Calculated properties

| formula | symmetry | functional | formation energy [eV per atom] | measured |
|---|---|---|---|---|
| HgMg3 | I4/mmm | r2SCAN meta-GGA | -0.1 | HgMg3 (phase not stated): formation enthalpy -84.5 kJ/mol (298 K, Knudsen effusion mass spectrometry) |
| ZnIn2Se4 | Amm2 | r2SCAN meta-GGA | -0.7 | - |